Nb5Te4 (space group I4/m) (+3% uniaxial strain along [001], other dimensions held) was studied in PBEsol, where its N(E) within ~0.2 eV of E_F equals 0.630 states/eV per atom and its uniaxial stress (tension positive) equals 4.091 GPa. Within MVS, Co4NiPt4Cu (space group Cm) is found to have a N(E) within ~0.2 eV of E_F of 0.837 states/eV per atom, a spin polarization near E_F of -67.11 % and a maximum spin magnetic moment on a single atom of 2.109 μB.